Calculated properties

According to PBE+D3(BJ), zinc-blende BeSe (space group F-43m) (-3.6% uniaxial strain along [111], other dimensions held) has a computed lowest direct band-gap energy E_dir of 4.369 eV. In experiments on unstrained BeSe (zincblende, F-43m), the smallest direct gap is 5.5 eV (direct gap at zone centre).